O8PbS2Sr (space group P-3m1), at the lattice parameters of SrCaS2O8
functional: MACE-MPA-0 (machine-learned potential)
lowest zone-center optical phonon frequency (negative if imaginary): -78.33 cm⁻¹

K6Hg3O (space group C2/m), at 3 GPa
functional: DFT-HSE06
remark: doubtful: it relaxed to a cell whose proportions differ from the given one's by over 8%
volume: 30.8 Å³ per atom